First-principles data

compound & space group & case & experimental value & functional & result \\
\hline
Ge3PbC6 & R3m & - & - & r2SCAN+rVV10 & crystal density 6.889 g cm⁻³; ⟨d$_{NN}$⟩ 1.817 Å; unit-cell edge length a 2.938 Å; cell length c 48.09 Å; average distance from the Pb site to the atoms in its nearest-neighbour shell 2.440 Å \\
KGaSnS4 & I-4 & - & - & r2SCAN & average volume per atom 28 Å³/atom \\
C10H6Se2 & P-1 & at 0.5 GPa & - & HSE06+D3 & unit-cell edge length a 5.660 Å; b 7.762 Å; cell length c 9.930 Å; crystal density 2.244 g cm⁻³; ⟨d$_{NN}$⟩ 1.237 Å; minimum first-shell coordination distance d$_{min}$ of Se 1.868 Å \\
VW$_3$S$_7$Te & P3m1 & spins ferromagnetic & - & PBEsol & net spin moment 0.1 μ_B/atom \\
simple cubic Si & - & +2.25% biaxial strain in the (001) plane & unstrained Si (adamantine, Fd-3m): band gap = 1.12 eV (300 K) & PBEsol & calculated band-gap energy 0.0 eV \\
Fe3RhPt2 & P3m1 & - & - & MACE-MPA-0 (machine-learned potential) & average volume per atom 14 Å³/atom \\
CH4N2Se & Pmc21 & +3.6% shear strain between [100] and [001] & - & r2SCAN & reciprocal of the direction-averaged inverse hole effective mass 1.193 m_e \\
Ba2Ir2Al7Sn & P2/m & - & - & MACE-MPA-0 (machine-learned potential) & K$_0$ 62 GPa \\